compound; symmetry; method; computed onset energy in excess of the band gap E_g [eV]; direct-transition absorption onset at α = 10 × 10⁴ cm⁻¹ [eV]; direct absorption coefficient at 589 nm [per μm]; limiting efficiency of a 0.5-micrometre-thick solar cell based on the direct absorption spectrum [%]
monoclinic Ag2 Ba1 S2 Se2 Sn1; C2, No. 5; r²SCAN+rVV10 shifted to the HSE06 gap; 1.26; 2.86; 0.38; 8.4
tetragonal barium manganese arsenide; I4/mmm, No. 139; r²SCAN shifted to the HSE06 gap; 0.28; 1.97; 18; 24.2